{"formula": "Hg2Sn2AsSb3", "sg": "C2", "xc": "DFT (r2SCAN)", "formation energy [eV per atom]": 0.00}
{"formula": "V₂Mn₂C₃", "sg": "C2/m", "xc": "AM05", "magnetic moment [μB per atom]": 0.56}
{"formula": "AgAuZnSiSe₄", "sg": "I4̄", "xc": "PET-MAD-S 1.6 (machine-learned potential)", "remark": "without LO-TO splitting", "highest zone-center phonon [cm⁻¹]": 398}
{"formula": "PdAlCl6", "sg": "P-1", "xc": "PET-OMAD-S (machine-learned potential)", "formation energy [eV per atom]": -0.89}
{"formula": "Li2SrSnSe4", "sg": "I-42m", "xc": "B3PW91", "calculated band gap [eV]": 3.03}
{"formula": "Pb₃STeSe", "sg": "C2/m", "case": "(100) plane strained biaxially by +1.2%", "xc": "DFT (LDA)", "remark": "doubtful", "hole mass (harmonic mean over directions) [m_e]": 0.130}
{"formula": "FeRu₄In₅", "sg": "P4/mmm", "case": "P = 7.5 GPa", "xc": "DFT-PBEsol", "density of states within about 0.2 eV of the Fermi level [states/eV per atom]": 1.090, "spin polarisation near the Fermi level [%]": -26.78, "largest spin moment on one atom [μB]": 1.988}
{"formula": "C7H10O5", "sg": "P21", "case": "at 2 GPa", "xc": "HSE06+D3(BJ)", "calculated band gap [eV]": 6.17}
{"formula": "Au2GeSe3", "sg": "Cmc21", "case": "+1.5% biaxial strain in the (100) plane, other dimensions held", "xc": "rev-vdW-DF2", "electron effective mass [electron masses]": 0.34}
{"formula": "FePt₃Ni₄", "sg": "Immm", "xc": "DFT (r2SCAN)", "calculated band gap [eV]": 0.00}
{"formula": "Co₅Ge", "sg": "Cmmm", "xc": "MACE-MPA-0 (machine-learned potential)", "shear modulus (Hill average) [GPa]": 82.09, "Young's modulus (Hill average) [GPa]": 214.4, "Poisson's ratio (Hill average)": 0.306, "longitudinal speed of sound in a polycrystal [km/s]": 5.706, "transverse speed of sound in a polycrystal [km/s]": 3.018, "elastic Debye temperature [K]": 447.9}
{"formula": "C₃H₅AuClN", "sg": "P2₁/m", "xc": "HSE06+D3", "volume [Å³ per atom]": 12.9}